{"formula": "Sc3PdO", "sg": "Cmcm", "case": "S substituting for O, 1 in 6", "xc": "r2SCAN+rVV10", "substitutional energy [eV]": 2.82}
{"formula": "ZrTiPd", "sg": "P4/nmm", "case": "Zr-site Sc (Sc_Zr), 1/8 substitution", "xc": "PET-MAD-S 1.6 (machine-learned potential)", "substitutional energy [eV]": -0.14}
{"formula": "Y2PdCu3Ga4", "sg": "C222", "case": "Ga-site Si (Si_Ga) (site 3 of 3), 1/12 substitution", "xc": "HSE06", "substitutional energy [eV]": -0.46}
{"formula": "Ti5Ge", "sg": "C2/m", "case": "Ti-site Sc (Sc_Ti) (site 1 of 3), 1/30 substitution", "xc": "r2SCAN+SOC", "remark": "doubtful: it includes the strain energy of another functional's geometry", "substitutional energy [eV]": 0.17}
{"formula": "La2AsSe", "sg": "P4/mmm", "case": "Se-site Te (Te_Se), 1/8 substitution", "xc": "PET-OMat-S (machine-learned potential)", "substitutional energy [eV]": 1.01}
{"formula": "wurtzite ZnSe", "case": "Zn-site Ta (Ta_Zn), 1/24 substitution", "xc": "r2SCAN-L", "remark": "doubtful: it includes the strain energy of another functional's geometry", "substitutional energy [eV]": 3.34}
{"formula": "InAlP2", "sg": "I-42d", "case": "Zn substituting for In, 1 in 8", "xc": "vdW-DF3-opt2", "substitutional energy [eV]": 0.73}
{"formula": "Zn4SSeTe2", "sg": "R3m", "case": "Zn-site Al (Al_Zn) (next to 3 S and 1 Te), 1/16 substitution", "xc": "optPBE-vdW", "remark": "doubtful", "substitutional energy [eV]": 0.50}
{"formula": "IrNiGe2Si2", "sg": "R-3m", "case": "Al substituting for Ge, 1 in 8", "xc": "TM", "remark": "doubtful: it includes the strain energy of another functional's geometry", "substitutional energy [eV]": -0.65}
{"formula": "HfMn8Al3", "sg": "P3m1", "case": "Sn substituting for Al (next to 3 Al, 1 Hf and 12 Mn), 1 in 9", "xc": "r2SCAN+rVV10", "remark": "doubtful", "substitutional energy [eV]": 0.43}
{"formula": "Cd2HgZnTe4", "sg": "R3m", "case": "Ga substituting for Hg, 1 in 4", "xc": "SCAN+rVV10", "remark": "doubtful: it includes the strain energy of another functional's geometry", "substitutional energy [eV]": 0.38}
{"formula": "SbSnPS6", "sg": "R3", "case": "Sb-site Cd (Cd_Sb), 1/4 substitution", "xc": "LDA", "substitutional energy [eV]": -0.54}
{"formula": "Ti6Ir7Al16", "sg": "Fm-3m", "case": "Al-site Hg (Hg_Al) (13-fold site), 1/16 substitution", "xc": "MACE-MPA-0 (machine-learned potential)", "substitutional energy [eV]": 2.09}
{"formula": "GaAl6NP6", "sg": "Cm", "case": "Al-site Mg (Mg_Al) (site 2 of 6), 1/18 substitution", "xc": "PBEsol", "remark": "doubtful", "substitutional energy [eV]": 1.21}
{"formula": "TaNb3AsP3", "sg": "Cm", "case": "P-site Ge (Ge_P) (site 5 of 6), 1/12 substitution", "xc": "HSE06", "remark": "doubtful: it includes the strain energy of another functional's geometry", "substitutional energy [eV]": 1.95}
{"formula": "Ga5Al3P8", "sg": "Cm", "case": "P-site N (N_P) (site 4 of 8), 1/16 substitution", "xc": "LDA", "remark": "doubtful: it includes the strain energy of another functional's geometry", "substitutional energy [eV]": 0.26}
{"formula": "KInS", "sg": "Cmcm", "case": "S-site Se (Se_S), 1/12 substitution", "xc": "HSE06", "remark": "doubtful: it includes the strain energy of another functional's geometry", "substitutional energy [eV]": 0.12}
{"formula": "MgFeRh4Al2", "sg": "P4/mmm", "case": "Al-site Zn (Zn_Al) (site 1 of 2), 1/8 substitution", "xc": "r2SCAN", "substitutional energy [eV]": 1.62}
{"formula": "BaCu8P4", "sg": "P-1", "case": "Cu-site Au (Au_Cu) (11-fold site), 1/16 substitution", "xc": "r2SCAN+SOC", "remark": "doubtful: it includes the strain energy of another functional's geometry", "substitutional energy [eV]": 0.60}
{"formula": "Ge5Si11", "sg": "Cm", "case": "Si-site B (B_Si) (site 11 of 11), 1/22 substitution", "xc": "SevenNet-0 (machine-learned potential)", "substitutional energy [eV]": 0.69}
{"formula": "Ga7As2Sb5", "sg": "I-4m2", "case": "Sb-site Te (Te_Sb) (site 3 of 3), 1/10 substitution", "xc": "r2SCAN", "substitutional energy [eV]": 0.47}
{"formula": "pyrochlore Ca2Ta2O7", "case": "O-site Si (Si_O) (next to 4 Ca), 1/28 substitution", "xc": "HSE06", "substitutional energy [eV]": 10.41}
{"formula": "sulphotsumoite (Bi3Te2S)", "case": "Te-site Br (Br_Te) (6-fold site), 1/12 substitution", "xc": "GAM", "remark": "doubtful: it includes the strain energy of another functional's geometry", "substitutional energy [eV]": -0.83}
{"formula": "δ-AuSn", "case": "Au-site Ru (Ru_Au), 1/16 substitution", "xc": "r2SCAN+rVV10", "remark": "doubtful: it includes the strain energy of another functional's geometry", "substitutional energy [eV]": 0.31}
{"formula": "MgPd3Au3", "sg": "P63/m", "case": "Pd-site Cd (Cd_Pd), 1/12 substitution", "xc": "r2SCAN", "substitutional energy [eV]": -0.15}
{"formula": "Pd5AgSe", "sg": "P4/mmm", "case": "Pd-site Pt (Pt_Pd) (12-fold site), 1/20 substitution", "xc": "LDA", "remark": "doubtful: it includes the strain energy of another functional's geometry", "substitutional energy [eV]": 0.11}
{"formula": "Ge3Si5C6", "sg": "P1", "case": "C-site B (B_C) (site 6 of 6), 1/12 substitution", "xc": "PBEsol", "remark": "doubtful", "substitutional energy [eV]": -0.41}
{"formula": "Ti8N4O", "sg": "P-4m2", "case": "N-site C (C_N) (site 2 of 3), 1/8 substitution", "xc": "PET-OMat-S (machine-learned potential)", "substitutional energy [eV]": 1.76}
{"formula": "FeSi-type RuSi", "case": "Ru-site Br (Br_Ru), 1/16 substitution", "xc": "SCAN", "remark": "doubtful: it includes the strain energy of another functional's geometry", "substitutional energy [eV]": 6.28}
{"formula": "hexagonal WSi2", "sg": "P6222", "case": "W-site Ir (Ir_W), 1/9 substitution", "xc": "HSE06", "remark": "doubtful: it includes the strain energy of another functional's geometry", "substitutional energy [eV]": 1.62}
{"formula": "SnSb2Te4", "sg": "R-3m", "case": "Sn-site Hf (Hf_Sn), 1/4 substitution", "xc": "rVV10", "remark": "doubtful", "substitutional energy [eV]": 0.01}
{"formula": "ε-In2S3", "case": "In-site Bi (Bi_In), 1/16 substitution", "xc": "r2SCAN", "substitutional energy [eV]": 1.17}